First-principles data

Formula & Space group & Case & Functional & Result \\
\hline
ordered Mg$_{0.8}$Zn$_{0.2}$Se$_{0.2}$Te$_{0.8}$ & Cm & - & PBEsol & volume 30.7 Å³/atom \\
Ti$_{8}$Fe$_{6}$IrPt & I4/mmm & (110) in-plane biaxial strain of -3% & r2SCAN & density of states within about 0.4 eV of the Fermi level 0.790 states/eV per atom; energy relative to the unstrained cell 27.54 meV/atom; mean in-plane stress, positive in tension -9.965 GPa \\